First-principles data

1. H-saturated Si(100)-2×1 (two H per dimer, one on each Si), band of the N-C stretch of CH2 bonded to C and N (mixed with the rock of CH3 bonded to C; C-C stretch of CH3 bonded to C; the lower in wavenumber of 2 such; one mode per cell) at the reacting site after the step Si-H* + Hf(NEtMe)4 → Si-Hf(NEtMe)3* + HNEtMe, 1.2 nm² cell: r2SCAN+rVV10 (remark: not checked against measurements; this method's intensities are noisy on Si and Ge, and weak ones by twofold or more; the product may have lower forms) absolute IR intensity A per cell (E-field perpendicular to the surface) 0.0 km/mol